Calculated properties

B3LYP-D4/C-PCM with no outer waters gives the [SiO2(C6H5O3)(OH)]²⁻ anion in water (tetrahedral, singlet, ligand bound by 1 phenolic O; ligand, in any protonation state: maltolate) a highest harmonic wavenumber of 3814 cm-1.